La2CdSi2 (Immm) by PET-OMAD-S (machine-learned potential) -> compression modulus 67 GPa